{"formula": "a-Ga-Zn-O (cation ratio Ga:Zn = 1:5)", "case": "Zn atom (bonded to 5 O; 3.87 Å from the defect) at an O vacancy (charge +2; the missing O was bonded to 1 Ga and 2 Zn; nearest metals Zn at 2.3 Å, Zn at 2.6 Å, Zn at 2.7 Å, Zn at 2.7 Å and Ga at 3.1 Å)", "xc": "r2SCAN", "remark": "not checked against measurements; a learned potential made the glass; includes a lasting rearrangement of the glass; without the cell's charged background, about 0.2 eV higher per unit of positive charge; with the core hole its sign may differ", "Zn 1s binding energy shift in the initial-state approximation, relative to the Zn mean in the pristine film [eV]": -0.06, "initial-state zinc 1s core-electron binding energy minus that of the same atom without the defect [eV]": 0.20}